HSE06 on r²SCAN+rVV10 geometries run on few-layer MoSe₂ (N = 6, stacking order AbA BcB AbA BcB AbA BcB), anion positions in capital letters, lowest atomic plane first (remark: not checked against measurements) finished: site-averaged electrostatic potential difference φ_2 − φ_1 (layers indexed bottom to top) = -37.2 mV, site-averaged electrostatic potential difference φ_3 − φ_2 (layers indexed bottom to top) = 45.4 mV, site-averaged electrostatic potential difference φ_4 − φ_3 (layers indexed bottom to top) = -45.3 mV, site-averaged electrostatic potential difference φ_5 − φ_4 (layers indexed bottom to top) = 44.9 mV, site-averaged electrostatic potential difference φ_6 − φ_5 (layers indexed bottom to top) = -53.2 mV